| Formula | Space group | System | Theory | Remark | Result |
|---|---|---|---|---|---|
| bare m-HfO2(001) with adsorbed CHF3 | - | associative (non-dissociative) adsorption at 0.95 nm⁻² | rev-vdW-DF2//r2SCAN+rVV10 | not checked against measurements; the surface is metastable, as it has a lower form; a bond of the surface opens | adsorption energy (negative if bound) -0.42 eV |
| the reaction CH3OH* → CH3* + OH* on Ru(0001) precovered with 1.3 dmbd per nm² | - | 1.59 nm² cell, dmbd: 2,3-dimethylbutadiene | harmonic transition-state theory on rev-vdW-DF2 | this method missed its lab check on clean surfaces' barriers; only an estimate, as no saddle converged | log10 of the forward rate constant in s⁻¹ (200 °C) 1.5; log10 of the forward rate constant in s⁻¹ (300 °C) 3.5; log10 of the forward rate constant in s⁻¹ (400 °C) 4.9; log10 of the backward rate constant in s⁻¹ (300 °C, per site at unit coverages) -4.6; log10 of the reaction probability per collision from the gas (300 °C, if the layer doesn't block it) -7.5 |
| 3C-SiC | F-43m | point defect Ag_Si, 3C polytype, charge +1, spin 1, about C3v symmetry, nucleus: C with 4 Si at 1.88 to 1.89 Å, 2.91 Å from the atom with the most spin, mean of 6 alike | HSE | - | principal ¹³C hyperfine value (smallest in size) 4.64 MHz; principal ¹³C hyperfine value (middle in size) 4.70 MHz; principal ¹³C hyperfine value (largest in size) 11.5 MHz; core-polarization part of the isotropic ¹³C hyperfine coupling -2.35 MHz |
| zinc-blende SiGe | F-43m | Au on Si's site, an ordered alloy, charge +1, spin 1, about C1 symmetry, nucleus: Ge with 3 Si at 2.39 to 2.40 Å and 1 Au at 2.50 Å, 2.5 Å from the atom with the most spin | r2SCAN on HSE06 geometries | the ground state is unsure | net spin on the atom (in its Voronoi cell) 0.236 electrons |